Simulation summary

| Crystal | Symmetry | System | Theory | Remark | Surface energy [J/m2] |
|---|---|---|---|---|---|
| sillenite Bi12TiO20(301) | - | - | r²SCAN | - | 0.6 |
| orthorhombic V2MnFe6Al3(100) | Immm | - | r²SCAN | - | 2.5 |
| rhombohedral Na4LiAgAl2F12(10-17) | R3 | - | r²SCAN | - | 0.6 |
| vaterite-type thulium borate(30-1) | C2/c | - | r²SCAN | - | 1.1 |
| monoclinic Cs3AlBi2(001) | P2_1/c | - | r2SCAN+rVV10 | - | 0.3 |
| rhombohedral TlPb2LaSnSe4S(0001) | R3m | - | r²SCAN | - | 0.2 |
| CoNi2Ga7 | I4/mmm | (321) surface, no spin | r²SCAN | - | 1.2 |
| trigonal TiNb2(20-21) | P-3m1 | - | r2SCAN+rVV10 | - | 2.5 |
| Sr3WO6 | P21/c | (011) surface | r²SCAN | - | 1.1 |
| CuAl2-type Ta2Ni | I4/mcm | (101) surface, no spin | r²SCAN | - | 3.0 |
| pyrite-type MnSe2 | Pa-3 | (210) surface | r²SCAN | - | 0.5 |
| rhombohedral La3Ag(01-12) | R-3c | - | r2SCAN+rVV10 | - | 0.9 |
| Pb2FeRuO6 | I4mm | (211) surface | r²SCAN | - | 0.9 |
| trigonal SnBi2Sb2(01-15) | P-3m1 | - | r²SCAN | - | 0.3 |
| NaPd3Ge2 | P6/mmm | (21-31) surface | r²SCAN | - | 1.0 |
| wolframite-type ScTaO4 | P2/c | (110) surface | r²SCAN | - | 1.4 |
| hexagonal Y3Al5Si(11-21) | P-62m | - | GGA-PBEsol | - | 1.3 |
| NaNbSb2O6 | Pa-3 | (100) surface | r2SCAN+U | perhaps lowered by a distortion | 0.8 |
| tetragonal YZr2N3(001) | I4/mmm | - | r²SCAN | - | 1.4 |
| tetragonal cesium aluminate(110) | I4/mmm | - | r²SCAN | may be polar | 1.6 |
| TlBaLaSi3O9 | Cc | (110) surface | r²SCAN | - | 0.7 |
| antiperovskite Ca3BiN(110) | - | - | r²SCAN | - | 1.0 |
| orthorhombic silver thiophosphate(120) | Pmn2_1 | - | r2SCAN+rVV10 | - | 0.4 |
| vasilite (Pd16S7) | - | (100) surface plane | r²SCAN | - | 1.1 |